First-principles data

r²SCAN run on Cr2Rh9Pt (P-1) finished: mean atoms-in-molecules (AIM) charge on Cr = 0.99 e, mean atoms-in-molecules (AIM) charge on Rh = -0.16 e, mean atoms-in-molecules (AIM) charge on Pt = -0.51 e
r²SCAN run on Mn-Ru-Al compound MnRu₄Al₃ (#47) finished: color coordinate L* = 73, a* = 4, CIELAB b* (+ yellow, − blue) = 2, CIELAB chroma C* = 4
r2SCAN+rVV10 run on AsN (arsenic nitride) (#12) finished: energy above the convex hull = 24 meV per atom, energy of cohesion = 3.93 eV/atom, theoretical density = 3.13 g/cm3
r²SCAN run on Ba₂TiO₄ (barium orthotitanate) (#139) finished: m_e* in the ab plane = 0.49 m_e
r²SCAN run on IrNb3S6 (P6322) finished: bare plasma frequency ω_pl = 1.64 eV, Fermi-surface rms average of v_F = 2.87 ×10⁵ m/s, figure of merit ρ_0λ = 57.0 ×10⁻¹⁶ Ω m², minimum plasma frequency = 1.46 eV, maximum Drude plasma frequency = 1.97 eV, figure of merit ρλ along the optimal transport axis = 41.7 ×10⁻¹⁶ Ω m²
r²SCAN run on Zr₉Cu₂P₄ (zirconium copper phosphide) (#127) finished: formation enthalpy = -1.0 eV/atom
r2SCAN+rVV10 run on C12H9MnO3S (P21/m) finished: energy above the convex hull = 289 meV per atom, energy of cohesion = 5.15 eV/atom, theoretical density = 1.73 g/cm3
HSE run on Fe4(P4O13)(PO4)(P2O7) (P-1) finished: calculated E_g^dir = 0.42 eV
r²SCAN run on Zr₃Ir₇Si₄ (zirconium iridium silicide) (#12) finished: elastic modulus c44 = 114 GPa, elastic modulus c55 = 116 GPa, elastic modulus c66 = 158 GPa, elastic modulus c15 = -15.5 GPa, elastic modulus c25 = 6.2 GPa, elastic modulus c35 = 13.2 GPa
r2SCAN+U run on Mg₂CrTaO₆ (magnesium chromium tantalum oxide) (#11) finished: absolute value of the nuclear quadrupole coupling constant of tantalum = 2100 MHz, highest ν_NQR(Ta) = 450 MHz
r²SCAN run on La₂CoNi₃Ge₄ (lanthanum cobalt nickel germanide) (#115) finished: largest sphere-integrated spin magnetisation = 1.50 μB
r²SCAN run on Ba-Au-In-Sn compound Ba₂Au₄In₃Sn (#115) finished: main component V_zz of the EFG tensor at Ba = 1.56 ×10²¹ V/m², EFG asymmetry (Ba) = 0.72, absolute value of the nuclear quadrupole coupling constant of barium = 8.90 MHz, highest ν_NQR(Ba) = 4.82 MHz, main component V_zz of the EFG tensor at Sn = -10.5 ×10²¹ V/m², EFG asymmetry (Sn) = 0.00